Q: What does rMS-RPBEl give for Ta2MoSi2C5 (No. 156) (P3m1 ordering, 43% unlike pairs)?
A: The calculated band-gap energy is 0.00 eV.